Simulation summary

DFT (PBEsol) gives PbSi4C5 in I-4m2 a Hill shear modulus of 141.3 GPa, a Young's modulus E in the Hill approximation of 340.6 GPa, a stiffness matrix element C11 of 426.5 GPa, a stiffness matrix element C12 of 32.48 GPa and a stiffness matrix element C13 of 124.5 GPa.
r2SCAN meta-GGA predicts that the cadmium mercury sulfide CdHgS2 in I-42d has a Hill shear modulus of 15.84 GPa, a Young's modulus E in the Hill approximation of 43.65 GPa, a stiffness matrix element C11 of 70.59 GPa, a stiffness matrix element C12 of 53.88 GPa and a stiffness matrix element C13 of 54.11 GPa.
PET-OMAD-S (machine-learned potential) gives the yttrium zirconium nitride YZr3N4 in Pm-3m a Hill shear modulus of 147.0 GPa, a Young's modulus E in the Hill approximation of 362.7 GPa, a stiffness matrix element C11 of 495.7 GPa, a stiffness matrix element C12 of 92.34 GPa, a stiffness matrix element C44 of 118.8 GPa and a νH of 0.234.
MACE-MPA-0 (machine-learned potential) predicts that NbPt6Ga in P4/mmm has a Hill shear modulus of 80.75 GPa, a Young's modulus E in the Hill approximation of 217.2 GPa, a stiffness matrix element C11 of 332.5 GPa, a stiffness matrix element C12 of 185.7 GPa, a stiffness matrix element C13 of 189.5 GPa and a stiffness matrix element C33 of 303.7 GPa.
PET-MAD-S 1.6 (machine-learned potential) predicts that Mg3STe2 in Imm2 has a Hill shear modulus of 15.80 GPa, a Young's modulus E in the Hill approximation of 42.06 GPa, a νH of 0.331, a longitudinal acoustic velocity (polycrystalline average) of 4.308 km s⁻¹, a polycrystalline transverse sound velocity of 2.164 km s⁻¹ and a Debye temperature (elastic) of 233.7 K.
MACE-MPA-0+D3(BJ) (machine-learned potential) gives SrCaI3Br in C2/m a Hill shear modulus of 5.75 GPa, a Young's modulus E in the Hill approximation of 15.10 GPa, a maximum phonon frequency at Γ (simulation cell) of 190.9 cm⁻¹, a ΔE_mix vs. P2/m SrCaI4 and P2/m SrCaBr4 of 0.891 meV/atom and a νH of 0.314.
MACE-MPA-0 (machine-learned potential) predicts that TiMo5Si4 in P4/mmm has a Hill shear modulus of 64.75 GPa, a Young's modulus E in the Hill approximation of 175.3 GPa, a stiffness matrix element C11 of 318.6 GPa, a stiffness matrix element C12 of 144.0 GPa, a stiffness matrix element C13 of 149.7 GPa and a stiffness matrix element C33 of 279.1 GPa.
PET-OMat-S (machine-learned potential) gives the tantalum niobium vanadium nitride Ta2Nb3VN6 in P-6m2 a Hill shear modulus of 163.2 GPa, a Young's modulus E in the Hill approximation of 419.4 GPa, a stiffness matrix element C11 of 551.2 GPa, a stiffness matrix element C12 of 217.7 GPa, a stiffness matrix element C13 of 195.6 GPa and a stiffness matrix element C33 of 610.5 GPa.
DFT (PBEsol) gives magnesium sulphide in P6_3mc (initial symmetry P63mc) a Hill shear modulus of 18.11 GPa, a Young's modulus E in the Hill approximation of 49.25 GPa, an energy per atom referenced to the P42/mnm structure of -22.64 meV/atom, a νH of 0.359 and a longitudinal acoustic velocity (polycrystalline average) of 6.306 km s⁻¹.
SevenNet-0 (machine-learned potential) predicts that intermetallic ScNi4Zn in F-43m has a Hill shear modulus of 46.24 GPa, a Young's modulus E in the Hill approximation of 126.7 GPa, a stiffness matrix element C11 of 202.2 GPa, a stiffness matrix element C12 of 142.8 GPa, a stiffness matrix element C44 of 62.15 GPa and a νH of 0.370.
SevenNet-l3i5+D3(BJ) (machine-learned potential) gives the sodium lithium gold carbide Na2LiAu3C6 in R32 a Hill shear modulus of 16.53 GPa, a Young's modulus E in the Hill approximation of 43.66 GPa, a maximum phonon frequency at Γ (simulation cell) of 1970 cm⁻¹, a ΔE_mix vs. P-6m2 LiAuC2 and P-6m2 NaAuC2 of -4.726 meV/atom and a νH of 0.321.
GFN1-xTB (tight binding) predicts that the indium scandium nitride In5ScN6 in P31m has a Hill shear modulus of 27.15 GPa, a Young's modulus E in the Hill approximation of 73.19 GPa, a stiffness matrix element C11 of 133.1 GPa, a stiffness matrix element C12 of 69.56 GPa, a stiffness matrix element C13 of 48.33 GPa and a stiffness matrix element C33 of 125.3 GPa.